DFT results

Compound; System; Theory; Si-O Wiberg bond order (bond to the leaving group); Intrinsic atomic orbital charge on the central Si [e]; Intrinsic atomic orbital charge on the leaving O [e]
the fourth transition state in the aqueous cleavage of the Si-O bond of Si(OH)2F-OSiH3 (a cluster model of SiO2) by OH⁻; "6 further explicit waters, etchant at 1 mol/L, associative path; at this point: Si-O breaks"; ωB97M-V/SMD//B3LYP-D4; 0.21; 1.93; -1.04